Simulation summary

With r2SCAN, we obtain for a F$_{\mathrm{O}}$-F$_{\mathrm{O}}$ pair in monoclinic hafnium dioxide [P2$_{1}$/c, monoclinic] (most favourable atomic arrangement for each defect charge) (remark: one charge would lose its carrier to a band; not checked against measurements) a (0/-) CTL above the VBM of 4.65 eV, a ∂(ε(0/-1) − E$_{VBM}$)/∂P of 14 meV/GPa and a pressure derivative of the (0/-1) level depth below the conduction-band minimum of -9 meV/GPa.
Calculations on the H$_{\mathrm{i}}$ defect in ordered Ge$_{0.25}$Si$_{0.75}$ [P$\bar{4}$m2, tetragonal] (alloy with ordered site occupancies) with r2SCAN with HSE06 band edges (remark: a lower state may be missing; this method missed its lab check) yield a (+/-) CTL above the VBM of 0.59 eV and a (+/-) CTL below the CBM of 0.33 eV.
With G₀W₀@r2SCAN + r2SCAN relaxation energies, we obtain for the P$_{\mathrm{O}}$ defect in Dy$_{2}$O$_{3}$ (dysprosium(III) oxide) [Ia$\bar{3}$, cubic] (remark: the host's gap may be too narrow; not converged with the cell's size; not checked against measurements; 4f levels left out) a (+/-) CTL above the VBM of 3.63 eV.
With DD-RSH-CAM, we obtain for a vanadium atom occupying a Sn lattice site in tetragonal rutile stannic oxide (remark: less sure for a partly filled d or f shell; the host's gap may be too wide; this method missed its lab check) a (+/0) CTL above the VBM of 1.27 eV, a (+/0) CTL below the CBM of 2.88 eV, a (0/-) CTL above the VBM of 2.99 eV and a (0/-) CTL below the CBM of 1.15 eV.
Calculations on an Al$_{\mathrm{Ga}}$-V$_{\mathrm{O}}$ pair in InGaZnO$_{4}$ (indium gallium zinc oxide) [P2/m, monoclinic] (cations ordered, O site, first shell of 2 Ga + 2 Zn with mean distance 1.99 Å, m$_{tot}$ = 1 μB at q = +1 and 0 μB at q = 0, metastable (not lowest-energy) state at q = +1) with DD-r2SCAN (remark: one charge is never the lowest (negative U); the pair isn't bound at some charges) yield a (+/0) CTL above the VBM of 2.86 eV and a (+/0) CTL below the CBM of 1.22 eV.
Calculations on the C$_{\mathrm{Ti}}$ defect in rhombohedral barium titanium oxide with HSE06 (remark: the carriers may be the host's own; a charge may not be stable; the host's gap is unsure) yield a (4+/3+) CTL above the VBM of 0.85 eV, a (4+/3+) CTL below the CBM of 3.44 eV, a (3+/0) CTL above the VBM of 0.95 eV and a (3+/0) CTL below the CBM of 3.34 eV.
With DD-RSH-CAM, we obtain for the W$_{\mathrm{In}}$ defect in ordered In$_{0.125}$Al$_{0.875}$N [Cm, monoclinic] (alloy with ordered site occupancies) (remark: spin-orbit coupling matters here, and is left out; less sure for a partly filled d or f shell) a (0/-) CTL above the VBM of 4.94 eV and a (0/-) CTL below the CBM of 0.28 eV.
Calculations on Pt on Si's site in beta-Si3N4 [P63/m] (net spin 1 μB at charge -1 and 0 μB at charge -2) with HSE06 (remark: the spin is unsure) yield a (-/2-) CTL above the VBM of 3.22 eV and a (-/2-) CTL below the CBM of 2.55 eV.
With rev-vdW-DF2, we obtain for B on Se's site in free-standing monolayer 2H-WSe2 (remark: such values missed their lab check) a (+/0) CTL above the VBM of -0.20 eV, a (+/0) CTL below the CBM of 1.80 eV, a defect level ε(+1/0) with respect to the vacuum level of -5.51 eV, a (0/-) CTL above the VBM of 0.57 eV, a (0/-) CTL below the CBM of 1.03 eV and a defect level ε(0/-1) with respect to the vacuum level of -4.74 eV.
Calculations on a Se$_{\mathrm{Si}}$-O$_{\mathrm{i}}$ pair in diamond cubic elemental silicon [Fd$\bar{3}$m, cubic] (N↑ − N↓ equivalent to 1 μB at q = +1 and 0 μB at q = 0) with r2SCAN (remark: this method missed its lab check) yield a (+/0) CTL above the VBM of 0.63 eV and a (+/0) CTL below the CBM of 0.15 eV.
Calculations on the K$_{\mathrm{C}}$ defect in 4H-carborundum [P6$_{3}$mc, hexagonal] (Wyckoff 2b site, 4-fold coordinated by Si, mean neighbour distance 1.88 Å) with DD-RSH-CAM (remark: a lower state may be missing; a charge may not be stable) yield a (4+/3+) CTL above the VBM of 1.11 eV, a (4+/3+) CTL below the CBM of 2.23 eV, a (3+/2+) CTL above the VBM of 1.28 eV and a (3+/2+) CTL below the CBM of 2.06 eV.
Calculations on the Cr$_{\mathrm{Hf}}$ defect in ordered Hf$_{0.5}$Zr$_{0.5}$O$_{2}$ [Pc, monoclinic] (atomically ordered alloy, global-minimum geometry for each charge state q) with r2SCAN (remark: not checked against measurements) yield a (0/-) CTL above the VBM of 1.32 eV, a ∂(ε(0/-1) − E$_{VBM}$)/∂P of 11 meV/GPa and a pressure derivative of the (0/-1) level depth below the conduction-band minimum of 2 meV/GPa.
Calculations on Li on Si's site in α-quartz SiO2 [P3221] with G₀W₀@r2SCAN + r2SCAN relaxation energies (remark: not converged with the cell's size; the host's gap may be too narrow; the carriers probably lie mostly on the host's atoms; not checked against measurements) yield a (3+/2+) CTL above the VBM of 2.42 eV.
Calculations on the Nb$_{\mathrm{Sn}}$ defect in alpha-stannous oxide [P4/nmm, tetragonal] with r2SCAN+rVV10 with HSE06 band edges + a hydrogenic model with r2SCAN's band mass (remark: an unsure finite-size correction; less sure for a partly filled d or f shell; this method missed its lab check) yield a (+/0) CTL above the VBM of 0.26 eV and a (+/0) CTL below the CBM of 0.01 eV.
With r2SCAN, we obtain for a C$_{\mathrm{Ge}}$-H$_{\mathrm{i}}$ pair in diamond-cubic germanium [Fd$\bar{3}$m, cubic] (most favourable atomic arrangement for each defect charge) a (0/-) CTL above the VBM of 0.32 eV, a ∂(ε(0/-1) − E$_{VBM}$)/∂P of -30 meV/GPa and a pressure derivative of the (0/-1) level depth below the conduction-band minimum of 76 meV/GPa.
Calculations on the C$_{\mathrm{As}}$ defect in ordered In$_{0.75}$Al$_{0.25}$As [P$\bar{4}$3m, cubic] (alloy with ordered site occupancies) with r2SCAN+rVV10 with HSE06 band edges + a hydrogenic model with r2SCAN's band mass (remark: spin-orbit coupling matters here, and is left out; this method missed its lab check) yield a (0/-) CTL above the VBM of 0.04 eV and a (0/-) CTL below the CBM of 0.99 eV.
Calculations on a V$_{\mathrm{As}}$-H$_{\mathrm{i}}$ pair in zinc-blende gallium(III) arsenide (most favourable atomic arrangement for each defect charge) with DD-r2SCAN yield a (2+/0) CTL above the VBM of 0.54 eV, a ∂(ε(+2/0) − E$_{VBM}$)/∂P of -67 meV/GPa and a pressure derivative of the (+2/0) level depth below the conduction-band minimum of 181 meV/GPa.
Calculations on Rh on Zr's site in monoclinic ZrO2 [P21/c] (in its lowest form at each charge) with HSE06 (remark: not checked against measurements) yield a (-/3-) CTL above the VBM of 4.05 eV, a ∂(ε(-1/-3) − E$_{VBM}$)/∂P of 23 meV/GPa and a pressure derivative of the (-1/-3) level depth below the conduction-band minimum of -27 meV/GPa.
Calculations on Sn_W point defect in suspended monolayer 2H-WS$_{2}$ with r2SCAN+rVV10 (remark: such values missed their lab check) yield a (-/2-) CTL above the VBM of 1.98 eV, a (-/2-) CTL below the CBM of 0.00 eV and a defect level ε(-1/-2) with respect to the vacuum level of -3.98 eV.
With rev-vdW-DF2, we obtain for copper ad-atom on a single freestanding sheet of 2H-phase MoS$_{2}$ (remark: such values missed their lab check) a (+/0) CTL above the VBM of 1.06 eV, a (+/0) CTL below the CBM of 0.67 eV and a defect level ε(+1/0) with respect to the vacuum level of -5.10 eV.
With r2SCAN with HSE06 band edges, we obtain for the Cr$_{\mathrm{Ti}}$ defect in rutile (titania) (remark: less sure for a partly filled d or f shell; the host's gap is unsure; this method missed its lab check) a (2+/+) CTL above the VBM of 0.86 eV, a (2+/+) CTL below the CBM of 2.52 eV, a (+/0) CTL above the VBM of 1.11 eV, a (+/0) CTL below the CBM of 2.27 eV, a (0/-) CTL above the VBM of 1.37 eV and a (0/-) CTL below the CBM of 2.00 eV.
Calculations on oxygen interstitial defect in a-In-Ga-O, In/Ga = 1/2 (at a site where it rests at charge 0 as a peroxide ion, with O bonded to Ga at 1.90 Å, Ga at 1.97 Å, and O bonded to In at 2.15 Å, In at 2.26 Å) with r2SCAN (remark: a learned potential made the glass; not checked against measurements, and a related check on crystals missed; one site in one model) yield a (0/2-) CTL above the VBM of 0.72 eV.
Calculations on the V$_{\mathrm{O}}$ defect in hexagonal lanthanum(III) oxide [P$\bar{3}$m1, trigonal] (at the O site with 6 La neighbors (average distance 2.73 Å), spin moment 1 μB in the +1 charge state and 0 μB in the 0 charge state) with r2SCAN (remark: this method missed its lab check) yield a (+/0) CTL above the VBM of 3.49 eV and a (+/0) CTL below the CBM of 0.74 eV.
Calculations on an extra Cu atom in amorphous Al3O3N (mean over cells' lowest sites) with PBEsol on r2SCAN geometries (remark: not checked against measurements; a learned potential made the glass; a charge between them is left out, as it didn't stay on the guest) yield a (+/-) CTL above the VBM of 2.69 eV.